Calculated properties

* tetragonal silver cadmium iodide (I-42m, No. 121): r2SCAN+rVV10 crystal density 5.41 g/cm³, E_hull (compound itself excluded from the hull) 21 meV per atom, crystal binding energy relative to isolated atoms 2.36 eV atom⁻¹
* Hg2HfI6 (P1): vdW-DF3-opt2 crystal density 6.00 g/cm³
* B1 N1 Nb1 Ta1 (Cmcm, No. 63): DFT-PBE crystal density 11.19 g/cm³, crystal binding energy relative to isolated atoms 7.60 eV atom⁻¹, density of states at the Fermi level 0.28 per eV per atom
* C2 Ni1 Sr1 (Amm2, No. 38): DFT-r2SCAN crystal density 5.04 g/cm³, E_hull (compound itself excluded from the hull) -48 meV per atom, crystal binding energy relative to isolated atoms 5.61 eV atom⁻¹
* LaAlN2 (P21/c): DFT-r2SCAN crystal density 5.46 g/cm³, E_hull (compound itself excluded from the hull) 59 meV per atom, crystal binding energy relative to isolated atoms 5.81 eV atom⁻¹
* Ba1 Se6 Sr1 Ti2 (C2, No. 5): DFT-r2SCAN crystal density 5.07 g/cm³, E_hull (compound itself excluded from the hull) 55 meV per atom, crystal binding energy relative to isolated atoms 4.53 eV atom⁻¹, density of states at the Fermi level 0.02 per eV per atom
* Co8 Cu3 Ni3 (P4/mmm, No. 123): DFT-r2SCAN crystal density 9.11 g/cm³, E_hull (compound itself excluded from the hull) 47 meV per atom, crystal binding energy relative to isolated atoms 4.50 eV atom⁻¹, density of states at the Fermi level 0.68 per eV per atom
* I2 Mo1 N2 Y1 (P2_1/m, No. 11): r2SCAN+D4 crystal density 5.16 g/cm³, E_hull (compound itself excluded from the hull) 168 meV per atom
* BeZrN2 (P3m1): DFT-r2SCAN crystal density 5.00 g/cm³, E_hull (compound itself excluded from the hull) 192 meV per atom, crystal binding energy relative to isolated atoms 6.14 eV atom⁻¹
* iron orthotitanate (Imma, No. 74): r2SCAN+rVV10 crystal density 4.94 g/cm³, crystal binding energy relative to isolated atoms 5.93 eV atom⁻¹; vs experimental value: Fe2TiO4 (ulvöspinel, Fd-3m): density = 4.78 g/cm³
* Co1 Cs1 F4 (P4/mmm, No. 123): r2SCAN+rVV10 crystal density 4.62 g/cm³, E_hull (compound itself excluded from the hull) -18 meV per atom, crystal binding energy relative to isolated atoms 4.14 eV atom⁻¹
* K2NiF6 (Fm-3m): r2SCAN+U crystal density 3.21 g/cm³
* C4 Lu3 (P4/mmm, No. 123), no spin: DFT-r2SCAN crystal density 10.01 g/cm³, crystal binding energy relative to isolated atoms 6.68 eV atom⁻¹, density of states at the Fermi level 0.25 per eV per atom
* Ge1 N3 P1 (Pna2_1, No. 33): r2SCAN+rVV10 crystal density 4.11 g/cm³, E_hull (compound itself excluded from the hull) 27 meV per atom, crystal binding energy relative to isolated atoms 4.72 eV atom⁻¹
* Cr5F11 (Amm2): r2SCAN+U crystal density 3.48 g/cm³
* Au2 Br6 Tc1 (I4/m, No. 87): r2SCAN+rVV10 crystal density 5.96 g/cm³, E_hull (compound itself excluded from the hull) 112 meV per atom, crystal binding energy relative to isolated atoms 2.83 eV atom⁻¹
* Al6 Cr1 Ti1 (P4/mmm, No. 123): DFT-r2SCAN crystal density 3.59 g/cm³, crystal binding energy relative to isolated atoms 4.03 eV atom⁻¹, density of states at the Fermi level 0.36 per eV per atom
* O4 V1 W1 (C2/m, No. 12): r2SCAN+U crystal density 7.71 g/cm³, E_hull (compound itself excluded from the hull) 15 meV per atom
* Cu1 Rh1 Si1 (Pnma, No. 62): DFT-r2SCAN crystal density 8.67 g/cm³, E_hull (compound itself excluded from the hull) 84 meV per atom, crystal binding energy relative to isolated atoms 5.15 eV atom⁻¹, density of states at the Fermi level 0.37 per eV per atom
* Br3 Cl1 Zr2 (Cm, No. 8): r2SCAN+rVV10 crystal density 5.06 g/cm³, E_hull (compound itself excluded from the hull) 30 meV per atom, crystal binding energy relative to isolated atoms 4.57 eV atom⁻¹
* Si1 Te3 U1 (R-3, No. 148): DFT-PBE crystal density 5.90 g/cm³, E_hull (compound itself excluded from the hull) 118 meV per atom, crystal binding energy relative to isolated atoms 3.92 eV atom⁻¹, density of states at the Fermi level 0.62 per eV per atom
* Ca4 In1 Mg4 Sr1 (P4/m, No. 83): DFT-r2SCAN crystal density 2.41 g/cm³, E_hull (compound itself excluded from the hull) 49 meV per atom, crystal binding energy relative to isolated atoms 2.12 eV atom⁻¹, density of states at the Fermi level 0.71 per eV per atom
* Ce1 N1 P1 Sn1 (R-3m, No. 166): r2SCAN+rVV10 crystal density 5.98 g/cm³, E_hull (compound itself excluded from the hull) 90 meV per atom, crystal binding energy relative to isolated atoms 5.10 eV atom⁻¹
* β-Ag2Te (P21/c): DFT-PBEsol crystal density 8.31 g/cm³, density of states at the Fermi level 0.02 per eV per atom; vs experimental value: density = 8.4 g/cm³ (hessite, monoclinic, specific gravity of mineral)